DFT results

When the reaction C2H6* → 2 CH3* on Al-terminated D023-ZrAl3(110) is calculated with optB88-vdW//rev-vdW-DF2 (remark: the same calculation in rev-vdW-DF2 missed its lab check), the activation barrier from the adsorbed reactant is 2.60 eV and the energy of the transition state relative to the gas-phase reactant is 2.34 eV.
We ran r2SCAN+rVV10//rev-vdW-DF2 on the reaction Ru(cymene)(chd)* → Ru(cyclo[CH2CHCHCHCHCH])(cymene)* + H* on Ru(10-15) precovered with 5.9 NH per nm² (1.69 nm² cell, chd: 1,3-cyclohexadiene, cymene: p-cymene) (remark: the same calculation in rev-vdW-DF2 missed its lab check on clean surfaces' barriers; the layer rearranges into a higher form than its reference, and a lower one may exist; an adsorbate's ring lies on the surface, and has nearly left its metal; an adsorbed state may be short-lived; the search may have missed a lower arrangement of the layer) and found that its activation barrier from the adsorbed reactant is 0.33 eV.
We ran r2SCAN+rVV10//rev-vdW-DF2 on the reaction HN(CH3)2* → N(CH3)2* + H* on Sc/Si-terminated ScSi(010) (axes c < a < b) (remark: the same calculation in rev-vdW-DF2 missed its lab check) and found that its activation barrier from the adsorbed reactant is 0.97 eV and its energy of the transition state relative to the gas-phase reactant is -0.26 eV.
We ran optB88-vdW//rev-vdW-DF2 on the surface reaction SiICH3* → CH3* + SiI* on the Si termination of HfSi(210) indexed with b < c < a (remark: the same calculation in rev-vdW-DF2 missed its lab check) and found that its activation barrier from the adsorbed reactant is 1.39 eV.
When the reaction SiF2N(CH3)2* → SiFN(CH3)2* + F* on Si/Ti-terminated C54-TiSi2(131) (axes a < b < c) is calculated with optB88-vdW//rev-vdW-DF2 (remark: the same calculation in rev-vdW-DF2 missed its lab check), the activation barrier from the adsorbed reactant is 0.06 eV.
When the reaction chd* → cyclo[CH2CHCHCHCHCH]* + H* on Rh(111) precovered with 1.9 (EtCp) per nm² (1.57 nm² cell, chd: 1,3-cyclohexadiene) is calculated with optB88-vdW//rev-vdW-DF2 (remark: the same calculation in rev-vdW-DF2 missed its lab check on clean surfaces' barriers), the activation barrier from the adsorbed reactant is 0.45 eV.
We ran rev-vdW-DF2 on the reaction Ni(Me-amd)2* → Ni(CH3NC(CH3)NCH2)(Me-amd)* + H* on Ni/Si-terminated NiSi(111) precovered with 3.9 CH3 per nm² (1.54 nm² cell, Me-amd: N,N'-dimethylacetamidinate) (remark: this method missed its lab check on clean surfaces' barriers; the layer rearranges into a higher form than its reference, and a lower one may exist) and found that its activation barrier from the adsorbed reactant is 0.94 eV, its energy of the transition state relative to the gas-phase reactant is -2.25 eV and its energy of the transition state less that on the clean surface, both relative to the gas is 1.22 eV.
When the surface reaction cyclo[CH2CH2CH2CHCH2CH2CHCH](ads) → cod(ads) + H(ads) on Ir(100) (cod: 1,5-cyclooctadiene) is calculated with RPBE//rev-vdW-DF2, the activation barrier from the adsorbed reactant is 0.50 eV.
We ran RPBE//rev-vdW-DF2 on the reaction Al(N(CH3)2)3* → Al(N(CH3)2)2* + N(CH3)2* on Al/Sc-terminated Al3Sc(111) precovered with 2.5 (Cp) per nm² (in-plane cell area 2.03 nm²) (remark: the surface itself rearranges; the reactant is unbound in this method, so this means little) and found that its activation barrier from the adsorbed reactant is 0.64 eV.
When the reaction Hf(cyclo[CCHCHCHCH])(NH)Cl* → Hf(cyclo[CCHCHCHCH])Cl* + NH* on Hf/N-terminated HfN(100) is calculated with RPBE//rev-vdW-DF2, the activation barrier from the adsorbed reactant is 2.08 eV.
When the reaction Si(CH3)3(N(C(CH3)(NCH(CH3)2))(CH(CH3)2))* → Si(CH3)2(N(C(CH3)(NCH(CH3)2))(CH(CH3)2))* + CH3* on Co(0001) is calculated with optB88-vdW//rev-vdW-DF2 (remark: the same calculation in rev-vdW-DF2 missed its lab check), the activation barrier from the adsorbed reactant is 1.56 eV and the energy of the transition state relative to the gas-phase reactant is 0.36 eV.
When the reaction CH3NC(CH2)NCH3* → CH3NC(CH2)NCH2* + H* on Al/Cu-terminated θ-CuAl2(101) is calculated with rev-vdW-DF2 (remark: this method missed its lab check), the activation barrier from the adsorbed reactant is 1.14 eV.
We ran optB88-vdW//rev-vdW-DF2 on the reaction Si2H6* → 2 SiH3* on Si-terminated CoSi2(111) precovered with 2.7 (Cp) per nm² (in-plane cell area 1.49 nm²) (remark: the same calculation in rev-vdW-DF2 missed its lab check on clean surfaces' barriers; the barrier may be far too high, as the path may not begin at the reactant's lowest pose; the layer rearranges into a higher form than its reference, and a lower one may exist; the search may have missed a lower arrangement of the layer) and found that its activation barrier from the adsorbed reactant is 1.33 eV, its reverse activation barrier from the separately adsorbed products is 2.41 eV and its energy of the transition state relative to the gas-phase reactant is 0.84 eV.
When the elementary step SiF3N(CH3)2* → SiF2N(CH3)2* + F* at the Si/Ti-terminated (0001) surface of Ti5Si3 is calculated with RPBE//rev-vdW-DF2 (remark: the program warned about an electronic state; the barrier may be too low, as DFT didn't follow the whole path), the activation barrier from the adsorbed reactant is 0.08 eV and the energy of the transition state relative to the gas-phase reactant is -0.60 eV.
When SiH4(ads) → SiH3(ads) + H(ads) on Si-terminated PtSi(011), axes b < a < c, at an F precoverage of 5.7 nm⁻² (in-plane cell area 1.58 nm²) is calculated with rev-vdW-DF2 (remark: this method missed its lab check on clean surfaces' barriers; the surface itself rearranges; the layer rearranges into a lower form than its reference; it may split as it lands; the layer has a lower arrangement that the search missed; counts from the reactant's rearranged layer), the activation barrier from the adsorbed reactant is 0.49 eV.
When the elementary step CHCCHCC* → CCCHCC* + H* at the Al/Ru-terminated (110) surface of RuAl is calculated with r2SCAN+rVV10//rev-vdW-DF2 (remark: the same calculation in rev-vdW-DF2 missed its lab check; the slab's lower magnetic state isn't used), the activation barrier from the adsorbed reactant is 0.93 eV.
We ran RPBE//rev-vdW-DF2 on SiH4* → SiH3* + H* on Mo(321) already carrying 10.8 × 10¹⁴ F adatoms/cm² (in-plane cell area 1.11 nm²) (remark: the layer rearranges into a higher form than its reference, and a lower one may exist; an adsorbed state may be short-lived; it may split as it lands; the saddle has no imaginary mode on a rigid slab; the reactant is unbound in this method, so this means little) and found that its activation barrier from the adsorbed reactant is 0.08 eV.
We ran r2SCAN+rVV10//rev-vdW-DF2 on the surface reaction SiClF3* → SiClF2* + F* over ZrSi2(021), Si-terminated, axes c < a < b (remark: the same calculation in rev-vdW-DF2 missed its lab check; the saddle is mainly another motion than the bond's breaking) and found that its activation barrier from the adsorbed reactant is 0.38 eV and its energy of the transition state relative to the gas-phase reactant is 0.10 eV.
We ran optB88-vdW//rev-vdW-DF2 on the surface reaction cyclo[C(CHCH2)CHCHCHCH]* → cyclo[C(CHCH)CHCHCHCH]* + H* over the Al-terminated (10-11) plane of Ni2Al3 (remark: the same calculation in rev-vdW-DF2 missed its lab check) and found that its activation barrier from the adsorbed reactant is 1.82 eV.
We ran r2SCAN+rVV10//rev-vdW-DF2 on the reaction CH2C* → CH2* + C* on Al/Cu-terminated η2-CuAl(001) (axes b < c < a) (remark: the same calculation in rev-vdW-DF2 missed its lab check) and found that its activation barrier from the adsorbed reactant is 2.01 eV.
When the elementary step AlHI* → AlH* + I* at the Al/Ir-terminated (110) surface of IrAl is calculated with rev-vdW-DF2 (remark: this method missed its lab check; a bond is so stretched that an adsorbate may be little more than its pieces), the activation barrier from the adsorbed reactant is 0.69 eV.
When the reaction H2* → 2 H* on Si-terminated IrSi(011) (axes b < a < c) precovered with 8.9 Cl per nm² (in-plane cell area 1.57 nm²) is calculated with RPBE//rev-vdW-DF2 (remark: the reactant is unbound in this method, so this means little), the activation barrier from the adsorbed reactant is 0.07 eV.
We ran optB88-vdW//rev-vdW-DF2 on the reaction Ta(NH2)Cp(CO)2* → Ta(NH2)Cp(CO)* + CO* on N-terminated ε-TaN(10-11) (remark: the same calculation in rev-vdW-DF2 missed its lab check) and found that its activation barrier from the adsorbed reactant is 0.32 eV.
We ran RPBE//rev-vdW-DF2 on the reaction Si2H6* → 2 SiH3* on Si-terminated tetragonal WSi2(112) precovered with 14.5 Si per nm² (in-plane cell area 1.24 nm²) (remark: the surface itself rearranges; the layer rearranges into a lower form than its reference; an adsorbed state may be short-lived; the search may have missed a lower arrangement of the layer) and found that its activation barrier from the adsorbed reactant is 1.30 eV.